Computed values

Formula, Symmetry, Method, Remark, Total magnetic moment per atom [Bohr magnetons per atom]
AgCoS2, P6_3/mmc, r2SCAN+rVV10, -, 0.00
Cu2GaAlS4, P-4m2, r2SCANh, -, 0.00
2H-barium nickelate, -, PBE+U, -, 0.00
TiBAsO6, P2, HSE06, -, 0.00
LaHSe, P6_3/mmc, HSEsol, -, 0.00
CsSbTe2, R-3m, r2SCAN+rVV10, -, 0.00
YPtSn, I41md, r2SCAN, -, 0.00
Ta3B8, C2/m, r2SCAN, -, 0.00
NaAgCuF6, C2/c, r2SCAN, -, 0.11
Ca4YAs3, I4/mcm, PBE, -, 0.00
Co5Mo7N12, R-3, r2SCAN, the magnetic order is undecided, 0.13
LaBC7, Ama2, PBE, -, 0.00
Cs3CuCl5, C2/c, r2SCAN+rVV10, the magnetic order is undecided, 0.11
Yb4Ir7Sb6, Im-3m, PBE, -, 0.04
Cs2MnCrO4, I-4, PBE, -, 0.38
Ho3HgN, Cmcm, r2SCAN, 4f moments left out, 0.16
ZrNbV4, F-43m, PBE, -, 0.00
Cu2ZrCl6, R-3, r2SCAN, -, 0.00
CH3NCl5, P-3, r2SCAN+D4, -, 0.00
Rb(ClO4)Ne, F-43m, r2SCAN, -, 0.00
NaB3O5, P21/c, r2SCAN+rVV10, -, 0.00
BaSrTeF2, P4/nmm, r2SCAN+rVV10, -, 0.00
NaPt, P6_3/mmc, r2SCAN, -, 0.00
SrPbP2Se6, P2_1, r2SCAN+rVV10, -, 0.00